intermetallic Co2Pt3PdNi2 in Pmm2, orthorhombic / SevenNet-0 (machine-learned potential) / GH: 65.72 GPa / E_VRH: 178.8 GPa / highest Gamma-point phonon wavenumber of the calculated cell: 216.7 1/cm
platinum oxide PtO2, sheet, two layers, parallel, O over O / DFT-LDA / VBM depth below vacuum: 6.93 eV
NbSe2, sheet, two layers, turned 180°, Se over Se / SCAN / work function Φ: 5.67 eV
magnesium cadmium zinc oxide MgCdZn2O4 in P-4m2, tetragonal, 1 + 1 superlattice / SevenNet-l3i5 (machine-learned potential) / K0: 118 GPa
tin silicide SnSi3 in Pmn21, orthorhombic / DFT (PBE) / ΔEf: 0.11 eV/atom
intermetallic Ag2InSn in P2/m, monoclinic, 1 + 1 superlattice / PET-OMat-S (machine-learned potential) / ΔEf: 0.02 eV/atom
PbSSeSn in P3m1, trigonal, 2 + 2 superlattice / vdW-DF-cx (remark: doubtful) / DOS within ~0.4 eV of EF: 0.098 states/eV per atom
indium aluminum gallium phosphide In2AlGaP4 in Pm, monoclinic, 1 + 1 superlattice / DFT (PBE) / atomic volume: 23.6 Å³/atom
zirconium sulfide ZrS2, sheet, two layers, turned 180°, S over S / SevenNet-0+D3(BJ) (machine-learned potential) / interlayer binding energy Eb of the two sheets: 0.257 J/m²
intermetallic TaNbW4 in Cmmm, orthorhombic, 1 + 1 superlattice / DFT (PBEsol) / average distance d_avg from Nb to the 8 nearest atoms: 2.776 Å
HSi3, sheet, two layers, parallel, H over a hollow / rev-vdW-DF2 / electron affinity (EA): 3.94 eV
CrMoN2 in P3m1, 2 + 2 superlattice / DFT (PBE) / DOS within ~0.4 eV of EF: 0.541 states/eV per atom
lithium silver tantalum oxide LiAgTa2O6 in R32, rhombohedral, 1 + 1 superlattice / MACE-MPA-0 (machine-learned potential) / GH: 80.60 GPa / E_VRH: 206.7 GPa / highest Gamma-point phonon wavenumber of the calculated cell: 891.5 1/cm / ν (Hill average): 0.282 / aggregate compressional wave velocity VP: 5.738 km/s / polycrystalline shear wave velocity: 3.163 km/s
WMo2 in Fmmm / r2SCAN meta-GGA / DOS within ~0.4 eV of EF: 0.538 states/eV per atom
BiSbSe2Te, sheet / DFT-LDA / VBM depth below vacuum: 5.82 eV
VGeO4 in P-421m, 2 + 2 superlattice / r2SCAN meta-GGA / maximum local spin moment: 1.009 μB
lead zirconium oxide PbZrO3 in P4mm, tetragonal / WC (remark: doubtful: it includes the strain energy of another functional's geometry) / ΔEf: -2.68 eV/atom
cadmium mercury selenide CdHgSe2 in P3m1, trigonal, 1 + 1 superlattice / PET-OMAD-S+D3(BJ) (machine-learned potential) / atomic volume: 27.6 Å³/atom
titanium chloride TiCl4 in P2/c, monoclinic / vdW-DF-cx (remark: doubtful: it includes the strain energy of another functional's geometry) / ΔEf: -1.72 eV/atom
FePt2Ni in P4/mmm / DFT (PBE) / DOS within ~0.4 eV of EF: 0.927 states/eV per atom / spin polarization near EF: -48.13 % / maximum local spin moment: 3.178 μB
As2Nb3P4Ta3 in Imm2, orthorhombic, 1 + 1 superlattice / DFT (PBEsol) / DOS within ~0.4 eV of EF: 0.240 states/eV per atom
WSe2, sheet, two layers, turned 180°, Se over W / DFT-LDA / electron affinity (EA): 3.96 eV
GeO8SiZr2 in I-4, tetragonal / DFT (PBEsol) / effective mass of electrons: 1.59 m0
LaYAl2O6 in R-3, 2 + 2 superlattice / DFT (PBEsol) / atomic volume: 10.4 Å³/atom